First-principles data

With ωB97X-D3(BJ), we obtain for gaseous MgMeCl⁻ (doublet, anion of: chloro(methyl)magnesium) a Hirshfeld charge on Mg of -0.01 e, a Hirshfeld fragment charge of the CH3 ligand of -0.47 e, a Hirshfeld charge on Cl of -0.52 e, a Hirshfeld spin population ρ_spin(Mg) of 0.83, a Hirshfeld-partitioned spin population of the methyl fragment of 0.12 and a Hirshfeld spin population ρ_spin(Cl) of 0.05.
With ωB97X-D3(BJ), we obtain for gaseous Mg(OMe)2⁻ (doublet, anion of: dimethoxomagnesium) a Hirshfeld charge on Mg of 0.11 e, a lowest Hirshfeld charge on a single methoxo ligand of -0.56 e, a maximum Hirshfeld charge among the OMe ligands of -0.54 e, a Hirshfeld spin population ρ_spin(Mg) of 0.88, a minimum Hirshfeld spin population on a single methoxide ligand of 0.04 and a highest Hirshfeld spin population on any one OMe ligand of 0.08.
Calculations on gaseous Mg(NHMe)2⁻ (doublet, anion of: bis(methylamido)magnesium) with ωB97X-D3(BJ) yield a Hirshfeld charge on Mg of -0.01 e, a Hirshfeld charge on each methylamido ligand of -0.50 e, a Hirshfeld spin population ρ_spin(Mg) of 0.88 and a Hirshfeld spin population on each methylamido ligand of 0.06.
Calculations on gaseous Mg(OEt)⁻ (singlet, anion of: ethoxomagnesium) with ωB97X-D3(BJ) yield a Hirshfeld charge on Mg of -0.43 e and a Hirshfeld partial charge of the ethoxo group of -0.57 e.
With ωB97X-D3(BJ), we obtain for gaseous Mg(EtCp)2 (name: bis(ethylcyclopentadienyl)magnesium) a Hirshfeld charge on Mg of 0.48 e and a Hirshfeld charge on each ethylcyclopentadienyl ligand of -0.24 e.
Calculations on gaseous MgI⁺ (singlet, cation of: magnesium monoiodide) with ωB97X-D3(BJ) yield a Hirshfeld charge on Mg of 1.05 e and a Hirshfeld charge on I of -0.05 e.
Calculations on gaseous MgO (name: magnesium monoxide) with ωB97X-D3(BJ) yield a Hirshfeld charge on Mg of 0.43 e and a Hirshfeld charge on O of -0.43 e.
With ωB97X-D3(BJ), we obtain for gaseous Mg(NEtMe)(OH) (name: (ethylmethylamido)(hydroxo)magnesium) a Hirshfeld charge on Mg of 0.67 e, a Hirshfeld partial charge on the ethylmethylamino group of -0.27 e and an OH group charge (Hirshfeld) of -0.40 e.
Calculations on gaseous Mg(thd)2 (name: bis(2,2,6,6-tetramethyl-3,5-heptanedionato)magnesium) with ωB97X-D3(BJ) yield a Hirshfeld charge on Mg of 0.57 e and a Hirshfeld charge on each 2,2,6,6-tetramethyl-3,5-heptanedionato ligand of -0.29 e.
With ωB97X-D3(BJ), we obtain for gaseous MgMe(NH2)⁺ (doublet, cation of: amido(methyl)magnesium) a Hirshfeld charge on Mg of 0.85 e, a Hirshfeld fragment charge of the CH3 ligand of -0.18 e, an amido ligand charge (Hirshfeld) of 0.33 e, a Hirshfeld spin population ρ_spin(Mg) of 0.04, a Hirshfeld-partitioned spin population of the methyl fragment of 0.00 and a Hirshfeld ρ_spin(NH2) of 0.97.
Calculations on gaseous MgI(NH2) (name: amidoiodomagnesium) with ωB97X-D3(BJ) yield a Hirshfeld charge on Mg of 0.64 e, a Hirshfeld charge on I of -0.31 e and an amido ligand charge (Hirshfeld) of -0.34 e.
With ωB97X-D3(BJ), we obtain for gaseous MgCp(SH) (name: (cyclopentadienyl)(sulfanyl)magnesium) a Hirshfeld charge on Mg of 0.52 e, a cyclopentadienyl Hirshfeld charge q(Cp) of -0.19 e and a sum of Hirshfeld atomic charges over the SH fragment of -0.34 e.
Calculations on gaseous MgS (name: magnesium monosulfide) with ωB97X-D3(BJ) yield a Hirshfeld charge on Mg of 0.60 e and a Hirshfeld charge on S of -0.60 e.
With ωB97X-D3(BJ), we obtain for gaseous MgCl(NHMe)⁺ (doublet, cation of: chloro(methylamido)magnesium) a Hirshfeld charge on Mg of 0.89 e, a Hirshfeld charge on Cl of -0.28 e, a Hirshfeld charge on the methylamido ligand of 0.40 e, a Hirshfeld spin population ρ_spin(Mg) of 0.04, a Hirshfeld spin population ρ_spin(Cl) of 0.00 and a Hirshfeld spin population on the methylamido ligand of 0.96.
Calculations on gaseous Mg(vinyl)Cl⁻ (doublet, anion of: chloro(vinyl)magnesium) with ωB97X-D3(BJ) yield a Hirshfeld charge on Mg of 0.04 e, a vinyl ligand charge (Hirshfeld) of -0.52 e, a Hirshfeld charge on Cl of -0.51 e, a Hirshfeld spin population ρ_spin(Mg) of 0.83, a Hirshfeld-integrated spin density ρs on the ethenyl group of 0.12 and a Hirshfeld spin population ρ_spin(Cl) of 0.05.
Calculations on gaseous MgH(NHMe)⁺ (doublet, cation of: hydrido(methylamido)magnesium) with ωB97X-D3(BJ) yield a Hirshfeld charge on Mg of 0.80 e, a net Hirshfeld charge on the single-atom hydrogen ligand of the central magnesium of -0.18 e, a Hirshfeld charge on the methylamido ligand of 0.38 e, a Hirshfeld spin population ρ_spin(Mg) of 0.04, a Hirshfeld spin on the terminal H bound directly to the central Mg of 0.00 and a Hirshfeld spin population on the methylamido ligand of 0.97.
Calculations on gaseous MgF(NH2)⁺ (doublet, cation of: amidofluoromagnesium) with ωB97X-D3(BJ) yield a Hirshfeld charge on Mg of 1.03 e, a Hirshfeld charge on F of -0.40 e, an amido ligand charge (Hirshfeld) of 0.37 e, a Hirshfeld spin population ρ_spin(Mg) of 0.04, a Hirshfeld spin population ρ_spin(F) of 0.00 and a Hirshfeld ρ_spin(NH2) of 0.96.
Calculations on gaseous Mg(EtCp)2⁻ (doublet, anion of: bis(ethylcyclopentadienyl)magnesium) with ωB97X-D3(BJ) (remark: the ion is at best metastable) yield a Hirshfeld charge on Mg of 0.27 e, a least positive Hirshfeld charge on one ethylcyclopentadienyl ligand of -0.65 e, a most positive Hirshfeld charge on one ethylcyclopentadienyl ligand of -0.62 e, a Hirshfeld spin population ρ_spin(Mg) of 0.63, a lowest Hirshfeld spin population on one ethylcyclopentadienyl ligand of 0.17 and a highest Hirshfeld spin population on one ethylcyclopentadienyl ligand of 0.19.
Calculations on gaseous MgH(OMe) (name: hydrido(methoxo)magnesium) with ωB97X-D3(BJ) yield a Hirshfeld charge on Mg of 0.65 e, a net Hirshfeld charge on the single-atom hydrogen ligand of the central magnesium of -0.24 e and a methoxy group Hirshfeld charge q(OMe) of -0.41 e.
Calculations on gaseous MgClBr⁺ (doublet, cation of: bromochloromagnesium) with ωB97X-D3(BJ) yield a Hirshfeld charge on Mg of 0.99 e, a Hirshfeld charge on Cl of -0.09 e, a Hirshfeld charge on Br of 0.10 e, a Hirshfeld spin population ρ_spin(Mg) of 0.00, a Hirshfeld spin population ρ_spin(Cl) of 0.37 and a Hirshfeld spin population ρ_spin(Br) of 0.62.
With ωB97X-D3(BJ), we obtain for gaseous MgEt(OH) (name: ethyl(hydroxo)magnesium) a Hirshfeld charge on Mg of 0.70 e, a Hirshfeld partial charge on the ethyl (Et) ligand of -0.30 e and an OH group charge (Hirshfeld) of -0.40 e.
With ωB97X-D3(BJ), we obtain for gaseous Mg(SH) (name: (sulfanyl)magnesium) a Hirshfeld charge on Mg of 0.34 e, a sum of Hirshfeld atomic charges over the SH fragment of -0.34 e, a Hirshfeld spin population ρ_spin(Mg) of 0.89 and a Hirshfeld spin population on the sulfanyl ligand of 0.11.
Calculations on gaseous Mg(NEt2)(OH) (name: (diethylamido)(hydroxo)magnesium) with ωB97X-D3(BJ) yield a Hirshfeld charge on Mg of 0.65 e, a net Hirshfeld charge on the diethylamide ligand of -0.26 e and an OH group charge (Hirshfeld) of -0.40 e.
Calculations on gaseous Mg(vinyl)2 (name: divinylmagnesium) with ωB97X-D3(BJ) yield a Hirshfeld charge on Mg of 0.69 e and a Hirshfeld charge on each vinyl ligand of -0.34 e.